First-principles data

| formula | symmetry | system | theory | remark | result |
|---|---|---|---|---|---|
| amorphous SiO2 with 4.1 OH per nm² | - | etch step (*O)3Si(OH) + HCl(g) + H2O(g) → (*O)3SiCl + H2O(g) + H2O(g) (HCl replacing OH, with H2O as the proton's relay), at a site where one Si atom starts bonded to O at 1.59, O at 1.61, O at 1.64, O at 1.65 Å, 1.45 nm² cell | HSE06-D3(BJ)//r2SCAN+rVV10 | r2SCAN+rVV10 missed its lab check on barriers; a higher saddle may lie on the way; one patch of a glass that a learned potential made; one site of one small amorphous model; the saddle covers only a later part of the step; the surface is metastable, as it has a lower form | activation barrier (from the adsorbed state) 1.18 eV; transition-state energy (relative to the separated reactants) 0.01 eV; overall barrier (largest rise from any state to a later one, desorption included) 1.63 eV |
| gas-phase reaction Al(N(CH3)2)(C2H5)2 → AlH(C2H5)2 + CH3NCH2 | - | - | transition-state theory on ωB97M(2)//PBE0-D3(BJ) with Lindemann falloff | the same calculation in ωB97M-V missed its lab check on main-group rates; the saddle lies below the separated products | log10 of the rate constant in s⁻¹ (300 °C, in 100 Pa of N2) -2.3 |
| perovskite LaAlO3 | - | (111) film at +2% biaxial strain, space group R-3c, pseudocubic axes a ≤ b ≤ c | r2SCAN+rVV10 | this method missed its lab check; r2SCAN+rVV10 missed a lab check of how strain shifts anatase's soft mode | soft-mode frequency along a 169 cm-1; soft-mode frequency along b 169 cm-1; soft-mode frequency along c 169 cm-1; soft-mode share of the ionic permittivity along a 0.12; soft-mode share of the ionic permittivity along b 0.12; soft-mode share of the ionic permittivity along c 0.54 |
| bare NiSi(010), in the setting Pnma, whose b is the shortest axis | - | Cl atom (bonded to Si, and to Ni of the surface; one of 2 alike) of intact adsorbed SiH2Cl2, coverage 0.89 per nm² | RPBE ΔSCF on r2SCAN+rVV10 geometries | not checked against measurements; the thin slab distorts; the surface is metastable, as it has a lower form; at best metastable, as a reacted form is lower | core-level Cl 2p3/2 binding-energy shift (relative to Cl bonded to Si in gaseous SiH2Cl2, after adding the adsorbate-free surface's work function) -3.25 eV |
| gas-phase reaction Sr(OAc)2 → Sr(OAc) + OAc | - | - | ωB97M-V//PBE0-D3(BJ) | not checked against measurements | bond dissociation enthalpy at 298 K 542.8 kJ/mol; Gibbs energy of reaction at 298 K and 1 bar 491 kJ/mol; Gibbs energy of reaction at 500 K and 1 bar 452 kJ/mol; Gibbs energy of reaction at 700 K and 1 bar 414 kJ/mol |
| the gas-phase dissociation ZnCl(NEt2)⁻ → ZnCl⁻ + NEt2 | - | - | ωB97M-V//ωB97X-D3(BJ) | not checked against measurements | dissociation energy at 0 K 1.21 eV |
| gaseous MoCp2Me2⁻ | - | doublet, anion of: bis(cyclopentadienyl)dimethylmolybdenum | ωB97X-D3(BJ) | - | zero-point energy 6.502 eV |
| oxygen vacancy (V_O) in the vicinity of the HfO₂/Si(001) interface | - | 4.2 Å deep in a-HfO₂ on the lower Si(001) face, interface 2, 3 Hf neighbours | HSE06 | one site in one model; the defect moves or rebonds away from this site | net spin moment (charge state +2) 0.00 μB; shortest distance across the vacancy, Hf-Hf (charge state +2) 3.25 Å |
| cleavage of hydrogen from surface-bound CHNH₂, with CHNH and H both staying adsorbed, on Al₃Ti(110) terminated by aluminum | - | - | harmonic transition-state theory on optB88-vdW//rev-vdW-DF2 | the same calculation in rev-vdW-DF2 missed its lab check on barriers | log10 of the forward rate constant in s⁻¹ (200 °C) 4.4; log10 of the forward rate constant in s⁻¹ (300 °C) 5.8; log10 of the forward rate constant in s⁻¹ (400 °C) 6.9; log10 of the backward rate constant in s⁻¹ (300 °C, per site at unit coverages) 2.2 |
| the gas-phase ion-pair formation e⁻ + nPrNH2 → C2H5⁻ + CH2NH2⁺ + e⁻ | - | parent molecule: propylamine | CCSD(T)//ωB97X-D3(BJ) | not checked against measurements | thermochemical threshold energy at 0 K 9.90 eV |
| gaseous IrOF2⁺ | - | singlet, cation of: difluorooxoiridium | r2SCAN-D4//ωB97X-D3(BJ) | - | electronic energy of the triplet relative to the singlet 0.11 eV |
| a-InGaZnO₄ with OH coverage of 6.9 nm⁻² | - | Cl atom (bonded to Si; Cl-Si 2.14 Å; one of 2 alike) of intact adsorbed SiHCl3, surface coverage 0.86 nm⁻² | PBEsol ΔSCF on r2SCAN+rVV10 geometries | not checked against measurements; one small patch, and a learned potential made the glass; the surface is metastable, as it has a lower form; at best metastable, as a reacted form is lower; a bond of the surface opens | core-level Cl 2p3/2 binding-energy shift (relative to Cl bonded to Si in gaseous SiHCl3) -2.71 eV |
| clean NiAl(110) | - | Al atom (bonded to O and 2 C, and to Ni of the surface) of intact adsorbed AlMe2(OiPr), surface coverage 1.08 nm⁻² | r2SCAN ΔSCF on r2SCAN+rVV10 geometries | not checked against measurements | core-level Al 2p3/2 binding-energy shift (relative to Al bonded to O and 2 C in gaseous AlMe2(OiPr), after adding the adsorbate-free surface's work function) -2.18 eV; initial-state part of the Al 2p3/2 shift (relative to Al bonded to O and 2 C in gaseous AlMe2(OiPr), after adding the adsorbate-free surface's work function) 0.47 eV; final-state (screening) part of the Al 2p3/2 shift (relative to Al bonded to O and 2 C in gaseous AlMe2(OiPr), after adding the adsorbate-free surface's work function) -2.65 eV |
| NHN* on Ru(10-15) | - | - | RPBE//rev-vdW-DF2 | the same calculation in rev-vdW-DF2 missed its lab check | formation energy (against NH3(g) and H2(g)) 1.22 eV |
| isolated neutral Ir–Pt atom pair | - | lowest-energy state found, zero impact parameter, as a function of c.m. collision energy | scalar-relativistic CCSD(T) | not checked against measurements; lacks spin-orbit coupling, which matters here | distance of closest approach (at 3 eV) 1.797 Å; distance of closest approach (at 10 eV) 1.662 Å; distance of closest approach (at 30 eV) 1.479 Å; distance of closest approach (at 100 eV) 1.238 Å; distance of closest approach (at 300 eV) 1.013 Å |
| the reaction cyclo[CCHCHCHCHCH]* + O* → cyclo[CCCHCHCHCH]* + OH* on Ir(111) | - | - | r2SCAN+rVV10//rev-vdW-DF2 | not checked against measurements | reaction energy (each species adsorbed separately) 0.66 eV |
| 4H-SiC(000-1) with bilayer-height steps and H termination away from the reaction site | - | reaction H(g) + Cl* → HCl(g) (abstraction by a radical) at a surface Si atom at a step's edge, adjacent Si-H group, surface supercell of 2.62 nm² | RPBE//r2SCAN+rVV10 | not checked against measurements | adsorption energy before reaction (negative if bound) 0.09 eV; reaction energy (from the separated reactants to the separated products) -0.23 eV; reaction energy (from the separated reactants to the adsorbed products, before desorption) -0.17 eV; desorption energy of the gaseous product -0.06 eV |
| PtBi2 | Pbca | r2SCAN structure, axes a < b < c | r2SCAN + SOC + Boltzmann transport with a constant mean free path | the same calculation in r2SCAN missed its lab check; without dispersion, so weakly bound layers or chains may lie too far apart | apparent carrier density from the size of the mean Hall coefficient at 295 K 0.198 ×10²² cm⁻³; Hall mobility at 295 K per nm of mean free path 4.34 cm²/(V s) |
| GaN | - | As_{N}-Hᵢ associate, charge state +1 | r2SCAN | such values missed their lab check | initial-state N 1s binding-energy shift from the perfect crystal (one atom 2.2 Å from the defect's centre) 0.94 eV; initial-state N 1s binding-energy shift from the perfect crystal (mean over 2 atoms 2.9 Å from the defect's centre) 0.38 eV; initial-state N 1s binding-energy shift from the perfect crystal (mean over 2 atoms 3.0 Å from the defect's centre) 0.61 eV; initial-state N 1s binding-energy shift from the perfect crystal (one atom 3.5 Å from the defect's centre) 0.34 eV; initial-state N 1s binding-energy shift from the perfect crystal (one atom 4.2 Å from the defect's centre) 0.57 eV |
| Mo(110), with half a layer of O in threefold hollows (2×1) | - | I atom (bonded to 3 Mo of the surface; one of 2 alike) of reacted SiH2I2 (split into SiH2 (on O) and 2 × I (on Mo)), coverage 0.89 per nm² | PBEsol ΔSCF on r2SCAN+rVV10 geometries | its lab check passed, but had no case like this; other products may be lower | core-level I 3d5/2 binding energy (from the Fermi level, calibrated to one measured line) 619.68 eV |
| CaHfO₃ in its perovskite form | - | (110)-oriented film under 0% biaxial strain, space group P-1, pseudocubic setting with a ≤ b | PBEsol on r2SCAN+rVV10 geometries | not checked against measurements | mean Born effective charge of Ca along a 2.37 e; mean Born effective charge of Ca along b 2.46 e; mean Born effective charge of Ca along c 2.46 e; mean Born effective charge of Hf along a 5.55 e; mean Born effective charge of Hf along b 5.63 e; mean Born effective charge of Hf along c 5.63 e |
| an isolated pair of neutral F and Pb atoms | - | lowest electronic state found, relative to the separate atoms | scalar-relativistic PBE0 | not checked against measurements; lacks spin-orbit coupling, which matters here | interaction energy (0.9 Å apart) 142.7 eV; interaction energy (1 Å apart) 89.40 eV; interaction energy (1.1 Å apart) 55.37 eV; interaction energy (1.2 Å apart) 32.46 eV; interaction energy (1.3 Å apart) 17.85 eV; interaction energy (1.4 Å apart) 8.663 eV |
| gaseous GeMe3(O2CH) | - | name: (formato)trimethylgermane | binary-encounter-Bethe (BEB) theory on Hartree-Fock orbitals with an ωB97M-V threshold | not checked against measurements | total electron-impact ionization cross section at 12 eV 0.250 Å²; total electron-impact ionization cross section at 15 eV 1.27 Å²; total electron-impact ionization cross section at 20 eV 4.60 Å²; total electron-impact ionization cross section at 30 eV 9.94 Å²; total electron-impact ionization cross section at 50 eV 14.7 Å²; total electron-impact ionization cross section at 70 eV 15.9 Å² |
| SbEt3 adsorbed on hydroxylated α-Al2O3(0001), with 15.3 bridging OH per nm² | - | adsorbed as the whole molecule, 0.73 per square nanometre | rev-vdW-DF2//r2SCAN+rVV10 | not checked against measurements | adsorption energy (negative if bound) -0.62 eV |